Calculated properties

In experiments on ZrO2 (tetragonal, P42/nmc), the smallest direct gap is 5.87 eV (film, nanostructure, 5 nm layers in Al2O3 nanolaminate, Al2O3 absorption subtracted, optical transmission and reflection). When the (100) surface of ZrO2 (P42/nmc) (3.6 Å film) is calculated with revPBE, the calculated smallest valence-to-conduction band gap at the same k-point is 3.635 eV.